Q: What does r²SCAN+rVV10 give for SnSi5 (P21/m) (+2% biaxial strain in the (001) plane)?
A: The calculated smallest direct gap is 0.472 eV.